PBEsol run on tetragonal Co8 Mo3 Ti1 in P4̄m2 finished: ΔEf = -0.1 eV per atom
PET-OMat-S (machine-learned potential) run on monoclinic Al2 Co1 Ni1 in P2₁, ε_[100] = -2%, uniaxial finished: strain energy per atom = 3.333 meV/atom, uniaxial tensile stress (negative in compression) = -4.387 GPa